Simulation summary

optB88-vdW//rev-vdW-DF2 run on CH₃C(CH₂)NH₂* → CH₃C(CH)NH₂* + H* on Pt(111) (remark: not checked against measurements) finished: ΔE of reaction with adsorbates at infinite separation = 0.28 eV
optB88-vdW//rev-vdW-DF2 run on the reaction Cu(C2H4)* → Cu* + C2H4* on Al/Cu-terminated η2-CuAl(001) (axes b < c < a) (remark: this method puts whole depositions too far uphill) finished: ΔE of reaction with adsorbates at infinite separation = -0.31 eV
optB88-vdW//rev-vdW-DF2 run on Al(N(CH₃)₂)_ads → Al_ads + N(CH₃)₂_ads on Ni₂Al₃(101̄1) (Al termination) (remark: this method puts whole depositions too far uphill) finished: ΔE of reaction with adsorbates at infinite separation = -0.52 eV
rev-vdW-DF2 run on Co(CH₃C(O)CC(CH₃)O)(acac)* → Co(acac)* + CH₃C(O)CC(CH₃)O* on the Co/Si-terminated CoSi₂(110) surface, acac: acetylacetonate (remark: this method puts whole depositions too far uphill; the surface itself rearranges) finished: ΔE of reaction with adsorbates at infinite separation = -1.98 eV
rev-vdW-DF2 run on reaction Al(Cp)* → Al* + (Cp)* on Al/Ru-terminated RuAl(110) (remark: this method puts whole depositions too far uphill; an adsorbate's ring lies on the surface, and has nearly left its metal) finished: ΔE of reaction with adsorbates at infinite separation = -0.39 eV
RPBE//rev-vdW-DF2 run on reaction Al(C₂H₅)₃Cl* → Al(C₂H₅)₂Cl* + C₂H₅* on Al-terminated D0₂₃-ZrAl₃(110) (remark: this method puts whole depositions too far uphill) finished: ΔE of reaction with adsorbates at infinite separation = -0.36 eV
r2SCAN+rVV10//rev-vdW-DF2 run on surface reaction Al(CH₃)₃_ads → Al(CH₃)₂_ads + CH₃_ads over Rh(100) (remark: this method puts whole depositions too far uphill) finished: ΔE of reaction with adsorbates at infinite separation = -0.18 eV
r2SCAN+rVV10 run on bare (101̄0) surface of AlN, etch step CF3I(g) → CF2 (on 1 Al) + F (on 1 Al) + I (on 1 Al), where the CF2 is held only through its F, with no bond from its C to the surface (CF3I breaking its C-I bond), 0.93 nm² cell (remark: not checked against measurements; a far lower form of the product probably exists) finished: reaction energy ΔEr (product relative to isolated reactants) = -1.22 eV
rev-vdW-DF2 run on CH₃C(CH₂)O* → CH₃C(CH)O* + H* on W(110) (remark: not checked against measurements) finished: ΔE of reaction with adsorbates at infinite separation = -0.57 eV
optB88-vdW//rev-vdW-DF2 run on CHCO* → CHC* + O* on Ir(100) (remark: not checked against measurements) finished: ΔE of reaction with adsorbates at infinite separation = 0.01 eV
optB88-vdW//rev-vdW-DF2 run on reaction Al(Me-amd)I2* → Al(Me-amd)I* + I* on Al/Cu-terminated θ-CuAl2(101), Me-amd: N,N'-dimethylacetamidinate (remark: this method puts whole depositions too far uphill) finished: ΔE of reaction with adsorbates at infinite separation = -0.08 eV
optB88-vdW//rev-vdW-DF2 run on Al(CH₃)₂Cl* + NiCl₂* → Al(CH₃)₂Cl₂* + NiCl* on NiAl(100) (Al termination) (remark: this method puts whole depositions too far uphill) finished: ΔE of reaction with adsorbates at infinite separation = 0.28 eV
HSE06-D3(BJ)//r2SCAN+rVV10 run on Ge(110) with a monolayer of H (one on each outermost Ge atom), etch step (*Ge)(*GeH)2Ge• + BCl3(g) → (*Ge)(*GeH)2GeCl + BCl2(g) (the dangling bond taking Cl from BCl3), 1.36 nm² cell (remark: not checked against measurements; the product is barely a minimum) finished: reaction energy before product desorption (relative to isolated reactants) = 0.92 eV, desorption energy E_des of the volatile product = 0.33 eV
HSE06-D3(BJ)//r2SCAN+rVV10 run on fluorinated (111) facet of bixbyite In₂O₃ carrying 3.4 F per square nanometre, ligand transfer F* + HBr → Br* + HF, which hands Br to a top In atom (originally bonded to 3 O and 3 F), 1.78 nm² cell (remark: not checked against measurements) finished: E_rxn, isolated reactants to isolated products = -0.82 eV, ΔE from separated reactants to adsorbed products, prior to desorption = -1.35 eV, desorption energy of the product molecule = 0.53 eV
optB88-vdW//rev-vdW-DF2 run on the reaction MoO2(acac)2* + O* → MoO2(CH3C(O)CHC(CH2)O)(acac)* + OH* on Mo(111), acac: acetylacetonate (remark: this method puts whole depositions too far uphill) finished: ΔE of reaction with adsorbates at infinite separation = -0.48 eV
RPBE//rev-vdW-DF2 run on reaction Hf(CH3O)(MeCp)2(NH)* → Hf(CH3O)(MeCp)2N* + H* on Hf/N-terminated HfN(100) (remark: this method puts whole depositions too far uphill) finished: ΔE of reaction with adsorbates at infinite separation = -0.67 eV
PBE0-D3(BJ) on r2SCAN+rVV10 geometries run on non-crystalline Si₂N₂O, reaction Si-O + CH3OH → Si-OCH3 + H-O of one molecule with one Si-O bond, lowest found in a search over such bonds (remark: the same calculation in r2SCAN+rVV10 missed its lab check on reaction energies; a learned potential made the glass; the attacked bond doesn't fully break) finished: E(product) − E(empty glass) − E(free molecule) = -0.67 eV
r2SCAN+rVV10//rev-vdW-DF2 run on reaction Si2H6* → 2 SiH3* on Co/Si-terminated CoSi(100) precovered with 1.3 iPr-amd per nm², 1.56 nm² cell, iPr-amd: N,N'-diisopropylacetamidinate (remark: not checked against measurements; it may split as it lands; the slab's lower magnetic state isn't used) finished: ΔE of reaction with adsorbates at infinite separation = -0.75 eV
optB88-vdW//rev-vdW-DF2 run on the reaction NiCp2* → Ni(Cp)* + (Cp)* on Ni(111) (remark: this method puts whole depositions too far uphill) finished: ΔE of reaction with adsorbates at infinite separation = -1.85 eV
RPBE//rev-vdW-DF2 run on I transfer from adsorbed SiIOCH(CH₃)₂ to the Si/Ti-terminated C54-TiSi₂(131) surface (unit cell with a < b < c) to give SiOCH(CH₃)₂* and I* (remark: not checked against measurements) finished: ΔE of reaction with adsorbates at infinite separation = -0.40 eV
rev-vdW-DF2 on r2SCAN+rVV10 geometries run on non-crystalline Y₂Si₂O₇, reaction Si-O + NH3 → Si-NH2 + H-O of one molecule with one Si-O bond, mean over 3 typical bonds (remark: the same calculation in r2SCAN+rVV10 missed its lab check on reaction energies; a learned potential made the glass; the search is unsure in glasses with a metal; at some sites it includes a lasting rearrangement of the glass) finished: E(product) − E(empty glass) − E(free molecule) = 1.42 eV
r2SCAN+rVV10 run on Ru(101̄0) with 6.5×10¹⁴ Cl/cm² on its terrace, etch step *RuOCl + *Cl → RuOCl2(g) (the Ru is an adatom, and takes Cl from the terrace), 0.92 nm² cell (remark: not checked against measurements; r2SCAN+rVV10's magnetism here may be an artefact; the open-shell product is less sure) finished: ΔE_rxn (to separated products) = 5.67 eV, desorption energy of the product molecule = 5.29 eV, E_des (from the most stable adsorbed form found) = 5.36 eV
r2SCAN on r2SCAN+rVV10 geometries run on amorphous LaAlO3, reaction Al-O + H2O → Al-OH + H-O of one molecule with one Al-O bond, lowest found in a search over such bonds (remark: the same calculation in r2SCAN+rVV10 missed its lab check on reaction energies; a learned potential made the glass; the search is unsure in glasses with a metal; the attacked bond doesn't fully break; the energy may include a settling of the glass) finished: E(product) − E(empty glass) − E(free molecule) = -1.41 eV
RPBE//r2SCAN+rVV10 run on pristine (010) facet of β-phase Ga₂O₃, etch step PF3(g) → F (on 2 Ga) + PF2 (on 1 Ga and 1 O), with the surface's Ga-O parted (PF3 breaking its P-F bond), 1.37 nm² cell (remark: not checked against measurements; the surface is metastable, as it has a lower form) finished: reaction energy ΔEr (product relative to isolated reactants) = -1.96 eV
PBE0-D3(BJ) on r2SCAN+rVV10 geometries run on porous low-k organosilicate glass (SiCOH) with two methyl groups per three Si atoms (simulated as Si₂₇C₁₈O₄₅H₅₄), reaction Si-CH3 + H2S → Si-SH + CH4 of one molecule with one Si-CH3 bond, at one 1.84 Å bond picked as typical, with the attacked Si bonded to 3 O and 1 C, and the leaving C to 3 H and 1 Si at angles of 110°, 111° and 111° to the bond (remark: the same calculation in r2SCAN+rVV10 missed its lab check on reaction energies; the glass is a bond-switching model) finished: E(reacted glass) + E(gas-phase by-product) − E(pristine glass) − E(gas-phase reactant) = -0.64 eV
r2SCAN+rVV10//rev-vdW-DF2 run on AlH(CH₃)₂Cl* + TiCl₃* → Ti(CH₃)Cl₃* + AlH(CH₃)Cl* on Al₃Ti(110) (Al termination) (remark: this method puts whole depositions too far uphill; may include the slab's own magnetism) finished: ΔE of reaction with adsorbates at infinite separation = -0.35 eV
HSE06-D3(BJ)//r2SCAN+rVV10 run on F-Si(100) surface (2×1, 1 F on each dimer atom), etch step (*Si)2(*SiF)SiF + F2(g) → (*Si)(*SiF)SiF2 + *SiF (F2 breaking the Si-Si back bond; biaxially strained by -2%), 1.14 nm² cell (remark: not checked against measurements) finished: reaction energy ΔEr (product relative to isolated reactants) = -6.74 eV
optB88-vdW//rev-vdW-DF2 run on reaction CpH* → (Cp)* + H* on Ni-terminated δ-Ni2Si(100) (axes b < a < c) precovered with 15.3 Si per nm², 1.05 nm² cell (remark: not checked against measurements; the surface itself rearranges) finished: ΔE of reaction with adsorbates at infinite separation = 0.00 eV
rev-vdW-DF2 on r2SCAN+rVV10 geometries run on non-crystalline Ta₃N₅, reaction Ta-N + H2 → Ta-H + H-N of one molecule with one Ta-N bond, at one 2.2 Å bond picked for a low transition state, with the attacked Ta bonded to 6 N, and the leaving N to 4 Ta at angles of 96°, 98° and 160° to the bond (remark: the same calculation in r2SCAN+rVV10 missed its lab check on reaction energies; a learned potential made the glass; other bonds change too; the search is unsure in glasses with a metal; the attacked bond doesn't fully break) finished: E(product) − E(empty glass) − E(free molecule) = 0.01 eV
r2SCAN+rVV10//rev-vdW-DF2 run on CH₂CCH₂* → CH₂CCH* + H* on Co(0001) (remark: not checked against measurements; the program warned about an electronic state) finished: ΔE of reaction with adsorbates at infinite separation = -0.80 eV
r2SCAN+rVV10//rev-vdW-DF2 run on the reaction Si2H6* → 2 SiH3* on Si-terminated Mo3Si(110) precovered with 3.0 CO per nm², 1.35 nm² cell (remark: not checked against measurements; an adsorbate has partly split) finished: ΔE of reaction with adsorbates at infinite separation = -0.84 eV
HSE06-D3(BJ)//r2SCAN+rVV10 with a ωB97M-V cluster correction run on Si₀.₅Ge₀.₅(100)(2×1) with two H per dimer (one on each atom), etch step (*Si)GeH3 → *SiH + GeH2(g) (GeH2 leaving; once the site has reacted with 2 H2), at the Ge that starts bonded to H at 1.53, H at 1.53, H at 1.54 and Si at 2.40 Å, whose 1.53 Å bond breaks, whose 2.40 Å bond breaks, 1.22 nm² cell (remark: r2SCAN+rVV10 missed its lab check on desorption; may include the relief of strain in an etched pit; one random arrangement of the alloy) finished: reaction energy ΔE with the products at infinite separation = 1.83 eV